Computed values

We ran RPBE//r²SCAN+rVV10 on the reaction SbH3(g) → SbH2* + H* (dissociative adsorption) at the two atoms of one dimer (bare Si and bare Si) on otherwise passivated Si(001)-(2×1):Cl surface (slab area 2.36 nm² per cell) (remark: not checked against measurements) and found that its reactant adsorption energy (negative if bound) is -0.43 eV and its reaction energy ΔE (separated reactants → product) is -1.99 eV.
We ran harmonic transition-state theory on rev-vdW-DF2 on the reaction Ru(EtCp)(dmpd)* → Ru(cyclo[C(CHCH3)CHCHCHCH])(dmpd)* + H* on Ru(0001) (dmpd: 2,4-dimethylpentadienyl) (remark: this method missed its lab check on barriers) and found that its log10(k$_{rev}$/s⁻¹) at 300 °C, per site at unit coverages is -13.9 and its log10 of the fraction of gas-phase collisions with the surface that lead to reaction at 300 °C is 0.0.
We ran HSE on interstitial N in α-Al2O3 (R-3c) (charge 0, spin 1/2, about C1 symmetry, nucleus: Al with 5 O at 1.80 to 2.00 Å and 1 N at 2.04 Å, 2.04 Å from the atom with the most spin) and found that its e²qQ/h of ²⁷Al is -3.74 MHz, its asymmetry of the EFG tensor is 0.36, its ∫(ρ↑ − ρ↓) dV over the atom's Voronoi cell is 0.029 electrons, its atomic s spin population ρ$_{s}$ (PAW sphere) is 0.005 electrons, its p contribution to the site's PAW-sphere spin magnetisation is 0.012 electrons and its d-projected spin magnetization within the atom's PAW sphere is 0.008 electrons.
When gaseous Ta(SiMe3)Cl4 (name: tetrachloro(trimethylsilyl)tantalum) is calculated with binary-encounter-Bethe (BEB) theory on Hartree-Fock orbitals with an ωB97M-V threshold (remark: not checked against measurements; Hartree-Fock's electronic state may differ from DFT's), the total electron-impact ionization cross section at 70 eV is 27.4 Å², the total electron-impact ionization cross section at 100 eV is 26.4 Å², the total electron-impact ionization cross section at 200 eV is 20.6 Å², the total electron-impact ionization cross section at 500 eV is 11.9 Å² and the total electron-impact ionization cross section at 1000 eV is 7.17 Å².
When the gas-phase abstraction Ir(MeCp)(cod) + OH → Ir(cyclo[C(CH2)CHCHCHCH])(cod) + H2O (cod: 1,5-cyclooctadiene) is calculated with r²SCAN-D4//ωB97X-D3(BJ) (remark: the same calculation in ωB97M-V missed its lab check on activation energies), the ΔH‡(298 K) relative to separated reactants on the doublet surface is -47.9 kJ/mol.
We ran LC-ωPBE-D3(BJ)/SMD//B3LYP-D4 on Si-C cleavage by F⁻(aq) in Si(OH)F$_{2}$-CH$_{2}$SiH$_{3}$ (cluster model for SiC or SiCO) (1 M etchant, 3 more waters treated explicitly, associative channel) (remark: this method missed its lab check) and found that its Δ‡G at 25 °C (greatest increase from the reactants or any preceding local minimum) is 147.1 kJ/mol and its log₁₀(k$_{TST}$/s⁻¹) per bond (25 °C, [etchant] = 1 M) is -13.0.
When Sr on Si's site in 3C-SiC (F-43m) (charge +2, 2 unpaired electrons, no free-carrier scattering, 1e20 defects/cm³) is calculated with r²SCAN + T-matrix and Boltzmann transport (remark: this method missed its lab check on dopants that give free carriers; the defect's scattering is probably a little low; leaves out scattering by the defect's spin or reorientation; may not be converged in the phonon mesh), the relative decrease in lattice thermal conductivity κ$_{L}$ at 300 K is 65 % and the thermal resistivity increment ΔW (300 K) is 3.6 m K/kW.
We ran harmonic transition-state theory on rev-vdW-DF2 on the reaction W((CH3)3CN)2(N(CH3)2)2* → W((CH3)3CN)2(CH3NCH2)(N(CH3)2)* + H* on W(110) (remark: this method missed its lab check on barriers) and found that its log10 k$_{fwd}$ (s⁻¹) at 200 °C is 8.3, its log10 k$_{fwd}$ (s⁻¹) at 300 °C is 9.1, its log10 k$_{fwd}$ (s⁻¹) at 400 °C is 9.7, its log10(k$_{rev}$/s⁻¹) at 300 °C, per site at unit coverages is -1.8 and its log10 of the fraction of gas-phase collisions with the surface that lead to reaction at 300 °C is 0.0.